Simulation summary

Within r2SCAN+U+rVV10, CsCrCl$_3$ [Cc, No. 9] is found to have a mass density of 3.63 g/cm^3 and an energy relative to the most stable decomposition products of -30 meV/atom.
Within DFT-r2SCAN, CaCN$_2$ [I4/mcm, No. 140] is found to have a mass density of 2.75 g/cm^3, an energy relative to the most stable decomposition products of 96 meV/atom and a cohesive energy of 5.75 eV atom⁻¹. Experiment gives CaCN2 (hexagonal, R-3m) a density of 2.29 g/cm³ (298 K).
Cs$_2$CdNiF$_6$ [Fm$\bar{3}$m, No. 225] was studied in r2SCAN+U, where its mass density equals 5.67 g/cm^3 and its energy relative to the most stable decomposition products equals 17 meV/atom.
PbI2 [C2/m] was studied in DFT-PBE, where its mass density equals 4.71 g/cm^3, its energy relative to the most stable decomposition products equals 69 meV/atom and its cohesive energy equals 2.46 eV atom⁻¹. When PbI2 (P-3m1) is measured, the density is 6.16 g/cm³ (specific gravity) and the cohesive energy is 1.97 eV per atom.
ZrTiN$_2$Cl$_2$ [P2$_1$/m, No. 11] was studied in r2SCAN+rVV10, where its mass density equals 3.61 g/cm^3, its energy relative to the most stable decomposition products equals 50 meV/atom and its cohesive energy equals 5.84 eV atom⁻¹.
Ag$_2$RaSnS$_4$ [I$\bar{4}$2m, No. 121] was studied in DFT-r2SCAN, where its mass density equals 5.51 g/cm^3, its energy relative to the most stable decomposition products equals 9 meV/atom and its cohesive energy equals 3.69 eV atom⁻¹.
Na$_3$AgS$_2$ [Ibam, No. 72] was studied in DFT-r2SCAN, where its mass density equals 2.89 g/cm^3 and its cohesive energy equals 3.03 eV atom⁻¹.
Within DFT-r2SCAN, MnThN$_3$ [Pm$\bar{3}$m, No. 221] is found to have a mass density of 9.82 g/cm^3, a cohesive energy of 5.62 eV atom⁻¹ and a DOS(E$_F$) of 0.81 per eV per atom.
MgSiO$_2$(OH)$_2$ [Pm, No. 6] was studied in DFT-r2SCAN, where its mass density equals 3.41 g/cm^3, its energy relative to the most stable decomposition products equals 138 meV/atom and its cohesive energy equals 4.98 eV atom⁻¹. Experiment gives MgSiO2(OH)2 (phase H, Pnnm) a density of 3.466 g/cm³.
Li2ZrSiO5 [P-1] was studied in DFT-r2SCAN, where its mass density equals 3.43 g/cm^3, its energy relative to the most stable decomposition products equals 53 meV/atom and its cohesive energy equals 6.10 eV atom⁻¹.
Within DFT-r2SCAN, LiCr2F6 [P1] is found to have a mass density of 3.55 g/cm^3, an energy relative to the most stable decomposition products of 43 meV/atom and a cohesive energy of 4.51 eV atom⁻¹.
Within r2SCAN+rVV10, HoBi$_2$O$_4$Br [P4/mmm, No. 123] is found to have a mass density of 8.86 g/cm^3 and an energy relative to the most stable decomposition products of -77 meV/atom.